Computed values

orthorhombic tin zinc oxide Sn3ZnO4 in Amm2, 2D form, 2 layers
functional: r2SCAN+D3(BJ)
hole mass (harmonic mean over directions): 0.889 m_e

orthorhombic Ag3Zn6GaB2O12 in I222
functional: DFT-PBEsol
remark: doubtful: the gap is so narrow that the bands may be inverted
hole mass (harmonic mean over directions): 3.300 m_e

rhombohedral hafnium platinum sulfide HfPt2S6 in R-3
functional: r2SCAN+D3(BJ)-ATM
hole mass (harmonic mean over directions): 1.111 m_e

orthorhombic silver aluminum selenide AgAlSe2 in Pna2_1
functional: DFT-HSE06
hole mass (harmonic mean over directions): 0.537 m_e

rhombohedral MgCd3S2Se2 in R3m
functional: DFT-PBEsol
hole mass (harmonic mean over directions): 0.282 m_e
shear modulus (Hill average): 16.35 GPa
Young's modulus (Hill average): 44.62 GPa
elastic constant C11: 81.96 GPa
elastic constant C12: 43.59 GPa

monoclinic Y4N2STeSe in Cm
functional: GLLB-SC
hole mass (harmonic mean over directions): 0.507 m_e

monoclinic Pt2SSe2Te in P2_1
functional: DFT-HSE06
remark: doubtful
hole mass (harmonic mean over directions): 0.704 m_e

trigonal lanthanum lead iodide La2PbI2 in P-3m1
functional: r2SCAN+D3(BJ)
hole mass (harmonic mean over directions): 0.713 m_e

orthorhombic K2AgAuZrTe4 in C222
functional: DFT-r2SCAN
hole mass (harmonic mean over directions): 0.732 m_e
shear modulus (Hill average): 8.21 GPa
Young's modulus (Hill average): 21.94 GPa
energy of mixing from K2Ag2ZrTe4 and K2Au2ZrTe4 in the C222 structure: 0.962 meV/atom
Poisson's ratio (Hill average): 0.337
longitudinal speed of sound in a polycrystal: 2.484 km/s

orthorhombic Y3AsP2O12 in C222
functional: DFT-PBEsol
remark: doubtful
hole mass (harmonic mean over directions): 4.236 m_e

orthorhombic yttrium copper tin sulfide YCuSnS3 in Ama2
functional: optB88-vdW
hole mass (harmonic mean over directions): 0.802 m_e

Mg3HfTi2N6 in C2/m
functional: DFT-HSE06
hole mass (harmonic mean over directions): 0.425 m_e

tetragonal Sr4Li3AgTe4F4 in I-42m
functional: GAM
remark: doubtful
hole mass (harmonic mean over directions): 0.580 m_e

monoclinic Rb2InGaAs2O in Cm
functional: DFT-HSE06
remark: doubtful
hole mass (harmonic mean over directions): 0.408 m_e

trigonal CsTiO6I in P312
functional: DFT-r2SCAN
remark: doubtful
hole mass (harmonic mean over directions): 3.214 m_e

triclinic zinc bismuth fluoride ZnBi2F12 in P-1
functional: DFT (LDA)
remark: doubtful
hole mass (harmonic mean over directions): 6.978 m_e

orthorhombic Ga3Al2P3Sb2 in Imm2
functional: optPBE-vdW
hole mass (harmonic mean over directions): 0.264 m_e

monoclinic cadmium mercury telluride Cd4HgTe5 in Cm
functional: DFT-r2SCAN
hole mass (harmonic mean over directions): 0.161 m_e

monoclinic Ga3AlBAs5 in Cm
functional: DFT-PBEsol
hole mass (harmonic mean over directions): 0.131 m_e
shear modulus (Hill average): 49.17 GPa
Young's modulus (Hill average): 122.0 GPa
Poisson's ratio (Hill average): 0.241
Vickers hardness (empirical estimate): 7.425 GPa

monoclinic MgZnSn2P4O16 in C2/m
functional: DFT-PBEsol
hole mass (harmonic mean over directions): 1.928 m_e
energy of mixing from MgSnP2O8 and ZnSnP2O8 in the C2/m structure: 0.621 meV/atom

YAgS2 in P-421m
functional: DFT-r2SCAN
hole mass (harmonic mean over directions): 0.674 m_e
shear modulus (Hill average): 32.65 GPa
Young's modulus (Hill average): 84.98 GPa
elastic constant C11: 111.2 GPa
elastic constant C12: 59.15 GPa
elastic constant C13: 50.73 GPa

rhombohedral scandium indium selenide ScInSe2 in R-3m
functional: DFT-r2SCAN
hole mass (harmonic mean over directions): 0.207 m_e

monoclinic Cd4ZnSTe2Se2 in C2
functional: DFT-PBEsol
hole mass (harmonic mean over directions): 0.151 m_e
energy of mixing from Cd4ZnSTe4 and Cd4ZnSSe4 in the Imm2 structure: 7.192 meV/atom

triclinic K2AuI3Br2 in P-1
functional: r2SCAN+rVV10
remark: doubtful
hole mass (harmonic mean over directions): 0.150 m_e